DFT results

According to PBE, the (1 1 0) surface of L10 InMg (11.6 Å slab) has a work function φ of 3.9 eV.

According to PBE+D3(BJ), orthorhombic HgCs2TeS in No. 26 has an orientationally averaged effective hole mass (harmonic average) of 1.132 mₑ.